Computed values

formula	symmetry	functional	result	measured
CaIrO3-type magnesium metagermanate	-	DFT (r2SCAN)	theoretical density 5.29 g cm⁻³; formation energy ΔEcp relative to the most competing phases 140 meV per atom; cohesive energy 5.03 eV atom⁻¹	MgGeO3 (ilmenite, R-3): density = 4.97 g/cm³
BaZrSnO5	Cm	DFT (r2SCAN)	theoretical density 5.93 g cm⁻³; formation energy ΔEcp relative to the most competing phases 120 meV per atom; cohesive energy 5.99 eV atom⁻¹	-
Sc2Si	P4/nmm	DFT (r2SCAN)	theoretical density 3.22 g cm⁻³; cohesive energy 4.89 eV atom⁻¹; DOS at EF 0.654 per eV per atom	-
AlRhZrO5	P2_1/c	DFT (r2SCAN)	theoretical density 6.08 g cm⁻³; formation energy ΔEcp relative to the most competing phases 52 meV per atom; cohesive energy 6.29 eV atom⁻¹	-